HSE06 run on WMnFeAl (space group F4̄3m, no. 216), +2% biaxial strain in the (001) plane finished: lowest optical phonon at the zone centre (negative if imaginary) = 166.2 cm⁻¹
PBEsol run on CaSnS2 (space group P4/nmm), started as Pmn21 finished: volume = 23.2 Å³/atom
r2SCAN+SOC run on Au₃Zn₂Al (space group Cmmm, no. 65) finished: density of states within about 0.2 eV of the Fermi level = 0.210 states/eV per atom
LDA run on KNaCdSnS₄ (space group I4̄, no. 82) finished: formation energy = -0.91 eV/atom
rMS-RPBEl run on In₅As₂Sb₃ (space group R3m, no. 160) (remark: doubtful: it includes the strain energy of another functional's geometry) finished: formation energy = -0.14 eV/atom
GAM run on CaZn2GeSi (space group I-4m2) finished: calculated band gap = 0.00 eV
BEEF-vdW run on RhPtNiAl₃ (space group P3m1, no. 156), -3% biaxial strain in the (0001) plane finished: density of states within about 0.2 eV of the Fermi level = 0.515 states/eV per atom, energy relative to the unstrained cell = 27.33 meV/atom, mean in-plane stress, positive in tension = -10.75 GPa
LDA run on Rb2MgCdF6 (space group Fm-3m) finished: calculated smallest direct gap = 5.132 eV
r2SCAN-L run on MnPtF₆ (space group R3̄, no. 148) finished: largest spin moment on one atom = 4.501 μB
PBEsol run on K₂MgTiTe₄ (space group I4̄2m, no. 121) finished: calculated smallest direct gap = 1.064 eV
HSE06 run on Mg₄ZnCdSe₆ (space group C2/m, no. 12) finished: bulk modulus = 68 GPa
HSE06 run on Li₂BeSnTe₄ (space group I4̄, no. 82) finished: calculated smallest direct gap = 2.168 eV
LDA run on SrMg₂SbBi (space group P3m1, no. 156) finished: electron effective mass = 0.29 m_e
MACE-MPA-0 (machine-learned potential) run on K₂SrZn₂S₄ (space group C2/m, no. 12) finished: lowest optical phonon at the zone centre (negative if imaginary) = 52.17 cm⁻¹
HSE06 run on wurtz-stannite Cu₂ZnSiS₄, +2.25% uniaxial strain along [001] finished: calculated smallest direct gap = 2.658 eV [experiment: unstrained Cu2ZnSiS4 (wurtz-stannite, Pmn21): smallest direct gap 3.32 eV (300 K)]
PBEsol run on Zr₄PtGe (space group I422, no. 97) finished: density of states within about 0.2 eV of the Fermi level = 1.043 states/eV per atom, shear modulus (Hill average) = 37.21 GPa, Young's modulus (Hill average) = 102.3 GPa, elastic constant C11 = 191.5 GPa, elastic constant C12 = 114.3 GPa, elastic constant C13 = 112.6 GPa